Calculated properties

Task: estimate the r2SCAN result for MnIr$_5$ (P2/m).
Answer: magnetization M 0.0 μB/atom

Q: What does r2SCAN give for NaTa$_{14}$Nb$_4$S$_4$ (P4/mmm)?
A: The magnetization M is 0.0 μB/atom.

Task: estimate the r2SCAN+U result for Ba2MnO3 (C2/c).
Answer: magnetization M 0.0 μB/atom

Task: estimate the r2SCAN+U result for NiHfO3 (R-3).
Answer: magnetization M 0.0 μB/atom